r²SCAN gives K2AmTeO6 (Fm-3m) an O-site Vzz of 12.4 ×10²¹ V/m², an asymmetry parameter η of the O EFG tensor of 0.03, an O quadrupolar coupling constant CQ (absolute value) of 7.67 MHz and a highest ν_NQR(O) of 2.30 MHz.